ωB97M-V//r2SCAN+rVV10 gives NO on the GaN(0001) surface with 3/4 ML NH₂ and 1/4 ML NH₃ on the top Ga atoms (intact molecule, surface coverage 0.95 nm^-2) (remark: not checked against measurements; the slab has an unscreened polarization field) an Ead (negative values indicate attraction to the surface) of -0.10 eV.
HSE06-D3//r2SCAN+rVV10 predicts that hexafluoroacetylacetone (enol) adsorbed on amorphous Al2O3 with 7.2 F per nm² (intact molecule, surface coverage 0.90 nm^-2) (remark: not checked against measurements; one small patch, and a learned potential made the glass; the surface is metastable, as it has a lower form) has an Ead (negative values indicate attraction to the surface) of -1.29 eV.